## Cs2AlGaS4 in C2
DFT (PBEsol) results
mean atomic volume: 34.0 Å³ per atom

## Ba2Ir3Pt in C2/c
DFT (PBEsol) results
formation energy from the elements: -0.20 eV atom⁻¹

## C15H30InN3O3S3 in P-1, No. 2
r2SCAN+D3(BJ) results
remark: doubtful
electron band mass: 5.86 m_e

## C6F8O4 in P-1, No. 2, at 6 GPa
rVV10 results
remark: without LO-TO splitting
ω_max(Γ): 1760 cm⁻¹

## TiBiO3 in R-3c, No. 167
r2SCAN+rVV10 results
density of states within about 0.2 eV of the Fermi energy: 0.392 states/eV per atom

## VSiC2 in P3m1, No. 156
DFT (PBEsol) results
density of states within about 0.4 eV of the Fermi energy: 0.376 states/eV per atom

## V5Ge in Cmmm, No. 65, -0.75% (100) biaxial strain
r2SCAN meta-GGA results
mean atomic volume: 13.3 Å³ per atom

## MgLu3Rh3Cu2 in Amm2, No. 38
OFR2 results
density of states within about 0.2 eV of the Fermi energy: 0.420 states/eV per atom

## TaIrCo4 in F-43m, No. 216, +1.5% (001) biaxial strain
r2SCAN meta-GGA results
remark: doubtful
mean atomic volume: 12.5 Å³ per atom

## CuAgAs2O4 in P1, No. 1
MACE-MPA-0 (machine-learned potential) results
mean atomic volume: 16.9 Å³ per atom

## Sn2MnSe3S3 in Cm, No. 8
DFT (PBEsol) results
magnetization M: 0.32 μ_B/atom

## VO2 in Fmm2, No. 42
r2SCAN meta-GGA results
theoretical bandgap energy: 0.00 eV
experiment: VO2 (P21/c): band gap 0.7 eV (300 K)

## Sn5Pb2Si3 in Imm2
optB88-vdW results
density of states within about 0.2 eV of the Fermi energy: 0.163 states/eV per atom

## CsTlIn2ICl3 in Pm, No. 6
HSE06 hybrid DFT results
theoretical bandgap energy: 3.10 eV

## TlKIn2O2 in Cm, No. 8, at 8 GPa
r2SCAN meta-GGA results
mean atomic volume: 18.6 Å³ per atom

## PbNiC2O6 in R-3m, at 5 GPa
DFT (PBEsol) results
directional harmonic mean hole mass ⟨1/mh*⟩⁻¹: 2.955 m_e
largest atomic spin magnetic moment: 1.588 μB

## Mg2PdO3 in Immm, No. 71, +6.75% shear deformation between [100] and [010]
mBEEF results
density of states within about 0.2 eV of the Fermi energy: 0.576 states/eV per atom

## BaGe in P-1, No. 2
HSE06 hybrid DFT results
density of states within about 0.2 eV of the Fermi energy: 0.414 states/eV per atom

## Ta5VAg2 in P-4m2, No. 115
MACE-MPA-0 (machine-learned potential) results
polycrystalline shear modulus in the Voigt-Reuss-Hill approximation: 48.61 GPa
Young's modulus (Voigt–Reuss–Hill average): 131.5 GPa
C11: 229.4 GPa
C12: 114.4 GPa
C13: 98.89 GPa
C33: 260.2 GPa

## Sc2CuGaO5 in P3m1, No. 156
rev-vdW-DF2 results
mean atomic volume: 11.8 Å³ per atom

## Mo3S2Se4 in Cm, No. 8
PET-OMat-S+D3(BJ) (machine-learned potential) results
polycrystalline shear modulus in the Voigt-Reuss-Hill approximation: 34.94 GPa
Young's modulus (Voigt–Reuss–Hill average): 86.57 GPa
Poisson's ratio (Voigt–Reuss–Hill average): 0.239

## Au, +0.75% (111) biaxial strain
MVS results
reflectance at 589 nm: 92.87 %
refractive index at a wavelength of 589 nm: 0.211
k at 589 nm: 3.225
refractive index at a wavelength of 193 nm: 1.362
k at 193 nm: 1.204
experiment: unstrained Au (Fm-3m): refractive index 0.18 (at 589 nm, 300 K)

## Sc4AsTe4 in I4/m, No. 87
rSCAN results
density of states within about 0.2 eV of the Fermi energy: 0.413 states/eV per atom

## FePdSe4 in P21/c, No. 14
DFT (PBEsol) results
mean atomic volume: 17.2 Å³ per atom

## CuGa4AlTe8 in P-42m, No. 111
GW (G0W0 from PBEsol) results
theoretical minimum direct energy gap: 0.688 eV

## Rh5Ni2 in I4/mmm, No. 139, at 2 GPa
optPBE-vdW results
density of states within about 0.2 eV of the Fermi energy: 1.573 states/eV per atom
largest atomic spin magnetic moment: 0.006 μB

## Rb2AgYF6 in Fm-3m, No. 225
DFT (PBEsol) results
mean atomic volume: 18.6 Å³ per atom

## ordered Zr0.5Ti0.5PtSi in P-4m2, No. 115
rSCAN results
formation energy from the elements: -1.05 eV atom⁻¹

## Ti6NiAl in Pm-3, No. 200
DFT (PBEsol) results
mean atomic volume: 15.3 Å³ per atom

## HfPdNiGa in F-43m, No. 216
DFT (PBEsol) results
density of states within about 0.2 eV of the Fermi energy: 0.635 states/eV per atom
average Fermi velocity: 3.979 10⁵ m/s

## inverse perovskite Sr3GeO in Pnma, No. 62, at 4 GPa
MN12-SX results
refractive index at a wavelength of 193 nm: 1.310
k at 193 nm: 1.368

## MnIr2Ga4 in R-3m, No. 166
r2SCAN meta-GGA results
formation energy from the elements: -0.50 eV atom⁻¹